Computed values

HSE gives Hf2ScAs (space group Cmcm) a theoretical band gap of 0.00 eV.